{"formula": "Be2GeSiN4", "sg": "#31", "xc": "r²SCAN", "energy of formation [eV/atom]": -1.07}
{"formula": "Na5TlCo2Hf2V6O24", "sg": "C2/c", "xc": "r²SCAN+U", "overpotential of oxygen evolution [V]": 0.57, "free energy of the step from OH to O [eV]": 1.80, "free energy of adsorbed OH [eV]": 1.30}
{"formula": "RbAl3Sb2Te2", "sg": "I-4m2", "xc": "r²SCAN+rVV10", "theoretical band gap [eV]": 1.51}
{"formula": "Mg3Ge2Se2", "sg": "R-3m", "xc": "r²SCAN+rVV10", "density [g/cm³]": 3.84, "energy above competing phases [meV/atom]": 178, "cohesive energy [eV/atom]": 3.45}
{"formula": "HfTiGe2AsTe", "sg": "P4/nmm", "case": "no spin", "xc": "r²SCAN+rVV10", "density [g/cm³]": 8.15, "cohesive energy [eV/atom]": 4.92, "states at Fermi level [per eV per atom]": 0.264}
{"formula": "Rh6PdHg3Ga6", "sg": "P4/mmm", "xc": "r²SCAN", "volume [Å³/atom]": 15.5}
{"formula": "Lu3CuGeS7", "sg": "P63", "case": "(10-10) surface", "xc": "r²SCAN", "surface energy [J/m2]": 0.65}
{"formula": "SrTa2O6", "sg": "I4/mmm", "xc": "r²SCAN", "shear modulus [GPa]": 124, "Young's modulus [GPa]": 312}
{"formula": "Rh3GaSb (rhodium gallium antimonide)", "sg": "#62", "xc": "r²SCAN", "net moment [μB/atom]": 0.00}
{"formula": "AlNbCl8 (aluminum niobium chloride)", "sg": "#12", "xc": "r²SCAN+rVV10", "energy of formation [eV/atom]": -1.67}
{"formula": "Ti3Sn2B4 (titanium tin boride)", "sg": "#164", "case": "(0001) surface plane", "xc": "r²SCAN", "work function [eV]": 4.85}
{"formula": "TiS (titanium sulfide)", "sg": "#129", "case": "(001) surface plane", "xc": "r²SCAN+rVV10", "surface energy [J/m2]": 0.36}
{"formula": "Sb2AsI9Br6Cl18", "sg": "P-1", "xc": "HSE06", "theoretical band gap [eV]": 1.30}
{"formula": "Lu2SiO5", "sg": "#14", "xc": "r²SCAN+rVV10", "bulk modulus [GPa]": 126, "experimental value": "Lu2SiO5 (C2/c): bulk modulus 135 GPa"}
{"formula": "Li4ScHf2N5 (lithium scandium hafnium nitride)", "sg": "#11", "xc": "r²SCAN", "density [g/cm³]": 6.83, "energy above competing phases [meV/atom]": 2, "cohesive energy [eV/atom]": 5.41}
{"formula": "CsIrGa4Ge2 (cesium iridium gallium germanide)", "sg": "#123", "xc": "r²SCAN+rVV10", "bulk modulus [GPa]": 39}